r2SCAN+rVV10//rev-vdW-DF2 run on acac loss from adsorbed IrO(acac), giving IrO* + acac*, on Ir(211), acac: acetylacetonate (remark: the same calculation in rev-vdW-DF2 missed its lab check; the barrier may be too low, as DFT didn't follow the whole path) finished: E_a from the adsorbed reactant = 0.57 eV
DFT-HSE06 run on zircon-type HfSiO₄, B(Si)–Hᵢ complex, global-minimum configuration found for each charge state (remark: not checked against measurements) finished: relaxation volume (charge state +1, electron reservoir at the VBM) = -3.4 Å³, relaxation volume at charge +1, Fermi level at the bottom of the conduction band = 0.5 Å³
PBEsol + harmonic transition-state theory on rescaled r2SCAN geometries and vibrations run on nickel silicide (Ni₃Si) (Pm3̄m), Hᵢ migration, tunneling neglected, 1 bar H₂, assuming a dilute solution and no compound formation (remark: not checked against measurements; beyond the dilute limit, so only a formal value) finished: log10 permeability in atoms/(m·s) at 100 °C = 5.5, log10 permeability in atoms/(m·s) at 400 °C = 11.9
scalar-relativistic LDA run on isolated neutral B–Re atom pair, most stable electronic state found, E = 0 for the dissociated atoms (remark: not checked against measurements; lacks spin-orbit coupling, which matters here) finished: interaction potential at an internuclear distance of 1.3 Å = 3.496 eV, interaction potential at an internuclear distance of 1.4 Å = -0.418 eV, interaction potential at an internuclear distance of 1.5 Å = -2.718 eV, interaction potential at an internuclear distance of 1.6 Å = -3.972 eV
transition-state theory on optB88-vdW//r2SCAN+rVV10 run on pristine TiN(100), H2O adsorbed on a full inhibitor layer of acetylacetone (enol) (bound by Hacac → C5H7O2* + ½ H2; 3.4 per nm²), 1.78 nm² surface unit cell, gas-phase pressure of 10 Pa (remark: r2SCAN+rVV10 missed its lab check on layers' densities and losses) finished: log10 θ_eq of the intact molecule at 250 °C, neglecting reactions = -3.0
harmonic transition-state theory on rev-vdW-DF2 run on reaction CHCCHCHCC* + O* → CCCHCHCC* + OH* on the Mo(110) surface (remark: this method missed its lab check on barriers) finished: log10 of the forward rate constant in s⁻¹ at 200 °C, per site at unit coverages = -5.2, log10 of the forward rate constant in s⁻¹ at 300 °C, per site at unit coverages = -2.0, log10 of the forward rate constant in s⁻¹ at 400 °C, per site at unit coverages = 0.3, lg(k_rev/s⁻¹) at 300 °C, site-normalised, unit coverages = 8.1
r2SCAN on HSE06 geometries run on wurtzite ZnO, C(O), charge +1, spin 3/2, about C3v symmetry, nucleus: Zn with 4 O at 1.97 Å, 3.24 Å from the atom with the most spin (remark: this charge is never the stable one; the isotropic part lacks core polarization) finished: a_iso(⁶⁷Zn) = -2.06 MHz, axial component (A∥ − A_iso)/2 of the ⁶⁷Zn hyperfine tensor = 0.11 MHz
one-shot HSE06 on r2SCAN+rVV10 orbitals and geometries run on a free-standing (112) film of 8 cation layers cut from tetragonal (P42/nmc) Hf0.5Zr0.5O2, indexed on a 3.6 × 3.6 × 5.2 Å cell, Hf and Zr in alternate planes, with 3 HCl taken up on each face per 37 Å² cell (remark: this method missed its lab check; it may have no barrier to the lower form; sensitive to the arrangement of H; only metastable; the k-mesh can miss a band edge) finished: average bulk-referenced IP of the two surfaces = 9.85 eV
transition-state theory on optB88-vdW//r2SCAN+rVV10 run on amorphous SiO₂ with 4.1 OH/nm², reaction Ru(tmm)(CO)3 → Ru(tmm)(CO)2* + CO (Ru(tmm)(CO)3 = tricarbonyl(trimethylenemethane)ruthenium) at a full inhibitor layer of 2,2,6,6-tetramethyl-3,5-heptanedione (enol) (bound by Hthd + OH* → C11H19O2* + H2O; 1.4 per nm²), 1.45 nm² surface unit cell, gas-phase pressure of 10 Pa (remark: not checked against measurements; one patch of a glass that a learned potential made; the reference layer relaxed to a lower form; the separated products may be too high; the slab has a lower form; with estimated vibrations) finished: log10 k in s⁻¹ for the product desorption step at 250 °C = 12.7
RPBE//r2SCAN+rVV10 run on (100) surface of HfF₄, reaction Hf* + 4 F* + 2 HBr(g) → Hf vacancy + HfF2Br2(g) + 2 HF(g) at a top Hf atom (originally bonded to 6 F), cell area 1.52 nm² (remark: r2SCAN+rVV10 missed its lab check on which materials etch) finished: overall ΔE per removed atom = 1.25 eV
transition-state theory on HSE06-D3(BJ)//r2SCAN+rVV10 run on beta-Si₃N₄ (0001) with 6.0 OH and 6.0 NH groups per nm², reaction Ru(tmm)(CO)3 → Ru(tmm)(CO)2* + CO (Ru(tmm)(CO)3 = tricarbonyl(trimethylenemethane)ruthenium) at a full inhibitor layer of (dimethylamino)trimethylsilane (bound by SiMe3(NMe2) + H* → SiC3H9* + C2H7N; 2.0 per nm²), less one molecule per cell,, 1.50 nm² surface unit cell, gas-phase pressure of 10 Pa (remark: not checked against measurements; an unconfirmed saddle; the slab has a lower form; with estimated vibrations) finished: activation energy of the reaction from the adsorbed state, from the local Arrhenius slope at 250 °C = 1.69 eV, log10 of the rate constant from the adsorbed state in s⁻¹ at 250 °C = -2.7, log10(k_−1/s⁻¹) for the reverse step at 250 °C = 8.3, log10 of the reaction probability at 250 °C = -14.3
binary-encounter-Bethe (BEB) theory on Hartree-Fock orbitals with an ωB97M-V threshold run on gaseous Zr(NCO)4, name: tetrakis(isocyanato)zirconium (remark: not checked against measurements; Hartree-Fock's electronic state may differ from DFT's) finished: electron-impact TICS at 100 eV = 18.9 Å², electron-impact TICS at 200 eV = 16.3 Å², electron-impact TICS at 500 eV = 10.2 Å², electron-impact TICS at 1000 eV = 6.34 Å²